Task: estimate the LAK on r²SCAN geometries result for InSb (F-43m) with Sn on 1.56% of the In sites (2.3×10²⁰ cm⁻³) (periodic array of neutral dopants, at the undoped r2SCAN+rVV10 lattice, no spin-orbit coupling) (remark: the same calculation in HSE06 missed its lab check).
Answer: shift of the absorption onset to higher energy on filling the rigid bands of the undoped host with as many electrons 0.809 eV, rigid-band conductivity effective mass of the pure host at the same free-electron density 0.165 m0 and unscreened plasmon energy of the undoped host at matched electron density in the rigid-band approximation (RBA) 1.37 eV